First-principles data

According to r²SCAN, MgIr2Pt in Imm2 has a density of 17.05 g/cm³, an energy above competing phases of 170 meV/atom, a cohesive energy of 5.70 eV/atom and a states at Fermi level of 1.09 per eV per atom.